## In2TeS2 [Cc]
r²SCAN+rVV10 results
bulk elastic modulus: 27 GPa

## tetragonal Ni7Mn3Ge2 [I4/mmm]
r²SCAN results
density: 8.46 g/cc
E_compound − E_competing phases: 26 meV atom⁻¹
atomisation energy per atom: 4.42 eV/atom
density of states at the Fermi energy: 0.42 per eV per atom